Simulation summary

At the r2SCAN+rVV10 level, the etch step Br2(g) → Br (on a further Br) + Br (on the site's neighbour Br and a further Br), with none of the surface's bonds parted (the first reaction of Br2 near the Ge-Ge back bond of (*Ge)3GeBr) on Ge(111), with one Br on each top Ge atom (1.25 nm² cell) shows a TS bond distance of the Br–Br bond cleaved in the reaction of 3.25 Å.